Calculated properties

[PBEsol] FeHgO (space group C2/m), spins ferromagnetic: average DOS within approximately ±0.2 eV of the Fermi level = 0.601 states/eV per atom, spin polarisation of the electronic states near the Fermi level = -36.68 %, largest local magnetic moment (spin contribution) = 2.673 μB
[GLLB-SC] K4Pt2Te3Se (space group Cm) (remark: doubtful): hole conductivity effective mass (directional harmonic mean) = 0.576 mₑ
[TASK] Cr3Ge (space group Fm-3m), +0.5% biaxial strain in the (111) plane: net magnetization = 0.71 Bohr magnetons per atom
[PET-OMat-S (machine-learned potential)] MgV2P2O10 (space group C2/m), +2% uniaxial strain along [010], other dimensions held: energy difference ΔE with respect to the unstrained lattice = 3.823 meV/atom, stress along the uniaxial loading direction (positive for tension) = 4.787 GPa
[HSE06] MnNb2S4Se2 (space group P3m1), spins alternating (0001) planes: net magnetization = 0.00 Bohr magnetons per atom
[PBEsol] Ag4SiGeSe2Te4 (space group Cm): E_f = -0.06 eV atom⁻¹
[PBEsol] ScS4 (space group P4/mcc): E_f = -0.86 eV atom⁻¹
[rVV10] C22H12Te4 (space group P-1): average volume per atom = 12.8 Å³/atom
[WC] NaIn3 (space group Pm-3m) (remark: without LO-TO splitting): highest phonon wavenumber at q = 0 (without LO–TO splitting) = 176 1/cm
[HSE06] BaVF6 (space group R-3): largest local magnetic moment (spin contribution) = 0.955 μB
[r²SCAN] NaGaW2O8 (space group P-3m1): average volume per atom = 14.5 Å³/atom
[MACE-MPA-0 (machine-learned potential)] FeAg12In3 (space group P4/mmm): bulk modulus K = 76 GPa
[PBEsol] Be2Si2SbAs3 (space group C2): E_f = -0.10 eV atom⁻¹
[PET-OMat-S (machine-learned potential)] marcasite RhN2, -0.8% uniaxial strain along [010]: average volume per atom = 9.3 Å³/atom
[rSCAN] Fe4Co3MnB4 (space group Amm2) (remark: doubtful: it includes the strain energy of another functional's geometry): E_f = -0.26 eV atom⁻¹
[PBEsol] LiHfPtGa (space group F-43m) (remark: without LO-TO splitting): highest phonon wavenumber at q = 0 (without LO–TO splitting) = 396 1/cm
[r²SCAN] Sr2Cu2Cr2TeS5 (space group Pm), on the lattice of Ba2Cu2Cr2TeS5: shear modulus (VRH average) = 25.73 GPa, Hill Young's modulus E_H = 64.55 GPa, largest local magnetic moment (spin contribution) = 3.084 μB, VRH Poisson's ratio = 0.255, speed of sound (longitudinal, polycrystalline) = 4.246 km s⁻¹, polycrystalline shear wave velocity = 2.437 km s⁻¹
[r²SCAN] Sr2RhPt3Si4 (space group P-4m2): bulk modulus K = 123 GPa
[DD-r²SCANH] Hg2TlAlCl4 (space group Cm): theoretical band gap E_g = 2.38 eV
[rVV10] C2H5N3O3 (space group Cc): conduction-band effective mass = 2.29 mₑ
[r²SCAN] Rh10HfGe5 (space group Pm): E_f = -0.59 eV atom⁻¹
[TASK] ordered Ge0.5Si0.5C (space group R3m): theoretical band gap E_g = 0.00 eV
[LDA+U] BaFeSeO6 (space group C2), spins 90° spiral (remark: doubtful): total energy with respect to the ferromagnetically initialised state = 51.32 meV per Fe atom
[PET-OMAD-S (machine-learned potential)] AgZn5 (space group P-62m): E_f = -0.06 eV atom⁻¹